Calculated properties

Fe3Co4Ge [P4/mmm] | DFT-r2SCAN | density of electronic states at εF: 0.24 per eV per atom
monoclinic LaFe4Cm3O12 [Pm, no. 6] | r2SCAN+U shifted to the HSE06 gap | E_onset (direct absorption, α = 1/μm): 3.67 eV | theoretical onset–gap separation (E_onset − E_gap): 0.03 eV | E_onset (direct absorption, α = 10/μm): 3.84 eV | absorption coefficient at 589 nm from direct transitions: 0.00 per μm | ideal PCE at 0.5 μm absorber thickness (direct transitions only): 0.7 %